Calculations on RaSi [P212121] with r2SCAN yield a calculated energy band gap of 0.0 eV. With HSE06, we obtain for CdTi4(AsO4)6 [P21/c] a calculated energy band gap of 4.2 eV. Calculations on SnB2O5 [P21/c] with r2SCAN yield a calculated energy band gap of 2.6 eV. Calculations on Cs3Ga3Te2S4 [C2/c] with HSE06 yield a calculated energy band gap of 2.8 eV.